Computed values

1. cubic perovskite SrRuO3: GGA-PBE (remark: doubtful: it includes the strain energy of another functional's geometry) energy relative to the Imma structure 32.70 meV/atom
2. rhombohedral perovskite LaAlO3: r²SCAN (remark: doubtful: it includes the strain energy of another functional's geometry) energy relative to the Imma structure 0.03 meV/atom
3. SrZrO3 (space group Pnma, #62): rigid-ion Morse (force field) energy relative to the Imma structure -3.94 meV/atom
4. Cd2SnO4 (space group Fd-3m): GGA-PBE energy relative to the Imma structure 98.43 meV/atom
5. tetragonal BaPbO3: r²SCAN (remark: doubtful: it includes the strain energy of another functional's geometry) energy relative to the Imma structure 1.17 meV/atom
6. LaTiNO2 (space group I212121, #24): GGA-PBE (remark: doubtful: it includes the strain energy of another functional's geometry) energy relative to the Imma structure -54.05 meV/atom
7. spinel MgV2O4 (space group Fd-3m): SevenNet-l3i5 (machine-learned potential) (remark: not the ground state) energy relative to the Imma structure -63.29 meV/atom
8. cubic SrSnO3: r²SCAN energy relative to the Imma structure 30.97 meV/atom
9. CoFe (space group Imma, #74), initial space group C2/m: PET-OMat-S (machine-learned potential) energy relative to the Imma structure 0.00 meV/atom
10. cubic perovskite PbHfO3: GGA-PBE energy relative to the Imma structure 25.70 meV/atom